We ran SevenNet-0 (machine-learned potential) on tetragonal AlLaSn (I4/mmm, tetragonal) and found that its lowest ω_opt(Γ) (< 0 if imaginary) is 56.55 cm-1.
When tetragonal HfZr2Ni (P4/mmm, tetragonal) is calculated with RPA@r2SCAN, the E_form is -0.2 eV per atom.
When trigonal VInPF6 (P3, trigonal) is calculated with HSE, the highest spin moment of any atom is 2.320 μB.
We ran LDA on BiIn3S2Te4 (R3m) and found that its DOS within ~0.2 eV of EF is 0.260 states/eV per atom.
We ran HSE on SrNiRuGe2 (I-4m2) (+3% biaxial strain in the (001) plane) and found that its lowest ω_opt(Γ) (< 0 if imaginary) is 125.5 cm-1.
We ran r²SCAN on rhombohedral RbK2ScCl6 (R-3, rhombohedral) and found that its lattice parameter a is 7.852 Å, its c-axis length is 18.05 Å, its density is 2.178 g/cc, its ⟨dNN⟩ is 2.702 Å, its shortest Cl nearest-neighbour distance is 2.502 Å and its distance from chlorine to the furthest atom in its first coordination sphere is 2.502 Å.
When cubic AuIn (Pm-3m, cubic) is calculated with sX-LDA, the mean atomic volume is 21 Å³ per atom.
We ran r²SCAN on monoclinic InPS2Se2 (C2, monoclinic) and found that its E_form is -0.4 eV per atom.
We ran GGA-PBEsol on cubic Zr3ZnC (Pm-3m, cubic) and found that its E_form is -0.5 eV per atom.
When cubic RhPSe (P213, cubic) is calculated with PET-OMat-S (machine-learned potential), the E_form is -0.7 eV per atom.
When tetragonal Y3ZnAl2 (P4/mmm, tetragonal) is calculated with r2SCAN+rVV10+SOC, the mean atomic volume is 23 Å³ per atom.
When cubic K2MgZnF6 (Fm-3m, cubic) is calculated with PET-MAD-S 1.6 (machine-learned potential), the G_VRH is 45.47 GPa, the VRH Young's modulus is 115.1 GPa, the ω_max(Γ) of the simulation cell is 535.4 cm-1, the mixing energy relative to KZnF3 and KMgF3 in the Pm-3m structure is 1.347 meV/atom, the ν_VRH is 0.266 and the vL (polycrystal) is 6.264 km s⁻¹.
When cubic RuGaGe (F-43m, cubic) is calculated with PBEsol+DMFT, the largest long-lived d-shell local moment in the paramagnetic state is 0.070 μB, the max. d-shell μ_inst is 1.425 μB and the quasiparticle mass enhancement is 1.097.
When orthorhombic BeCdZn2Se4 (Pmm2, orthorhombic) is calculated with GGA-PBEsol, the static dielectric constant κ is 10.
We ran GGA-PBEsol on MoSi (P4/nmm) and found that its product of resistivity and electron mean free path in the ab plane is 16.69 10⁻¹⁶ Ω m² and its (ρλ)_c is 21.24 10⁻¹⁶ Ω m².
When tetragonal Al2SiTe (I-42d, tetragonal) is calculated with PET-OMAD-S (machine-learned potential), the bulk modulus K is 54 GPa.